TASK run on interstitial hydrogen near the interface of amorphous SiO2 on (010) β-Ga2O3, 0.0 Å into the β-Ga2O3 from interface 2, bonded to 1 O at charge +1, bonded to 1 Ga at charge -1 (remark: one site in one model; the same calculation in HSE06 missed its lab check) finished: transition level above valence band of β-Ga2O3 (+1/-1) = 3.59 eV
r²SCAN run on an O vacancy with added H near the interface of amorphous Al2O3 on β-Ga2O3(-201), 3.3 Å into the β-Ga2O3 from interface 1 (remark: one site in one model; the passivant doesn't stay bonded at the defect; the same calculation in HSE06 missed its lab check) finished: transition level above valence band of β-Ga2O3 (+3/+1) = 1.25 eV